{"formula": "Sr2Ag2In", "sg": "C2/c, #15", "case": "(010) facet, 12.2 Å thick film", "xc": "PET-MAD-S 1.6 (machine-learned potential)", "specific surface energy [J/m²]": 0.73}
{"formula": "Zr3NbBi", "sg": "C2/m, #12", "case": "(100) facet, 10.9 Å thick film", "xc": "HSEsol", "calculated bandgap energy [eV]": 0.00}
{"formula": "ThSi2-type yttrium disilicide", "sg": "I4_1/amd, #141", "case": "K-for-Y substitution, 10% K doping", "xc": "HSEsol", "N(E) within ~0.4 eV of EF [states/eV per atom]": 0.337}
{"formula": "Nb5S4", "sg": "I4/m, #87", "xc": "DFT-HSE06", "calculated bandgap energy [eV]": 0.00}
{"formula": "InGa3P3As", "sg": "R3m", "case": "Si substituting for As, 1 in 4", "xc": "DFT-PBEsol", "substitution energy [eV]": 1.06}
{"formula": "Na2CaZn2O4", "sg": "C2/m, #12", "case": "Au-for-Zn substitution, substitution level 1/6", "xc": "vdW-DF2", "net spin magnetic moment per cell [Bohr magnetons]": 1, "highest spin moment of any atom [Bohr magnetons]": 0.294}
{"formula": "Ba2Fe2OSe2F2", "sg": "I4/mmm", "case": "(100) surface, 8.2 Å film", "xc": "DFT-PBEsol", "net magnetic moment μ [μ_B/atom]": 0.77}
{"formula": "InGaAlB2Sb5", "sg": "Cm", "xc": "DFT-PBEsol", "formation enthalpy [eV/atom]": 0.22}